Computed values

Crystal & Space group & Case & Functional & Remark & Result \\
\hline
SnSb2O6 & C2/c & - & HISS+SOC & - & computed lowest direct bandgap 1.240 eV; hole effective mass m$_{h}$* harmonically averaged over directions 1.088 mₑ \\
In$_{5}$GaAs$_{3}$P$_{3}$ & P3m1 & - & DFT (PBEsol) & - & bulk modulus K 62 GPa \\
Ti$_{3}$WAu$_{2}$ & P4/mmm & - & TM & doubtful: it includes the strain energy of another functional's geometry & formation energy -0.26 eV per atom \\
Mo2RhNi & Pmmm & - & DFT-LDA & - & density of states within about 0.2 eV of the Fermi energy 0.764 states/eV per atom; mean carrier speed at the Fermi energy 3.620 10⁵ m/s; VRH shear modulus G 136.1 GPa; isotropic Young's modulus in the Voigt–Reuss–Hill (VRH) scheme 353.7 GPa; Poisson's ratio (Voigt–Reuss–Hill average) 0.299; longitudinal sound speed in the polycrystalline material 6.548 km/s \\
Li3UO4 & I4/mmm & - & r2SCAN meta-GGA & - & formation energy -2.82 eV per atom \\
MnSnBr$_{6}$ & R$\bar{3}$ & - & DFT (PBEsol) & - & highest zone-center phonon frequency of the computed cell 194.7 1/cm; maximum spin magnetic moment on a single atom 4.242 Bohr magnetons \\
NiAuCu$_{2}$ & R3m & - & DFT (PBEsol) & - & computed bandgap energy 0.00 eV \\
In$_{4}$AsPSb$_{2}$ & I$\bar{4}$ & +1% strain applied along the [001] axis & r2SCAN meta-GGA & - & lattice constant a 6.264 Å; cell length c 12.63 Å; ρ 5.419 g/cm^3; mean NN distance 2.655 Å; shortest bond length from P to its first coordination sphere 2.586 Å; longest P–X distance (X = first-shell neighbor) 2.586 Å \\